LDA gives LaAlSeS [Pm] (remark: doubtful: it includes the strain energy of another functional's geometry) an enthalpy of formation of -1.46 eV atom⁻¹.

MS-B86bl gives Sr2AlAu [Amm2] (remark: doubtful: it includes the strain energy of another functional's geometry) an enthalpy of formation of -0.47 eV atom⁻¹.

HSE06 predicts that BeZn4Se5 [R3m] (remark: doubtful: it includes the strain energy of another functional's geometry) has an enthalpy of formation of -0.85 eV atom⁻¹.

r2SCAN gives Fr$_2$CsAuF$_6$ [Fm$\bar{3}$m] an enthalpy of formation of -2.17 eV atom⁻¹.

PET-OMAD-S (machine-learned potential) gives LuGa$_2$Ge$_2$ [I4/mmm] an enthalpy of formation of -0.19 eV atom⁻¹.

mBEEF gives Ba2SrO3 [P-3m1] an enthalpy of formation of -2.86 eV atom⁻¹.

PET-OMat-S (machine-learned potential) predicts that PtNiCu$_2$ [I$\bar{4}$m2] has an enthalpy of formation of -0.08 eV atom⁻¹.

N12 gives Tl2PbI4 [C2/m] an enthalpy of formation of -0.62 eV atom⁻¹.

rVV10 gives GdHAt$_2$ [P6$_3$/mmc] an enthalpy of formation of -1.18 eV atom⁻¹.

MACE-MPA-0 (machine-learned potential) gives MgHg$_3$ZnS$_5$ [R3m] an enthalpy of formation of -0.50 eV atom⁻¹.

PBEsol+D3(BJ) gives MgP$_4$O$_8$ [P$\bar{1}$] (remark: doubtful: it includes the strain energy of another functional's geometry) an enthalpy of formation of -1.54 eV atom⁻¹.

vdW-DF-cx predicts that SnGe$_4$ [Imma] (remark: doubtful: it includes the strain energy of another functional's geometry) has an enthalpy of formation of 0.04 eV atom⁻¹.